First-principles data

r2SCAN gives Y2Pt3ZnAl4 (space group P-4m2) a volume of 18.3 Å³/atom.
r2SCAN+rVV10 gives BaSc2Bi2 (space group I4/mmm) an interband ε2 (0.5 eV) of 8.8, an interband ε2 (0.75 eV) of 6.5, an interband ε2 (1 eV) of 3.6, an interband ε2 (1.25 eV) of 4.2, an interband ε2 (1.5 eV) of 5.9 and an interband ε2 (2 eV) of 11.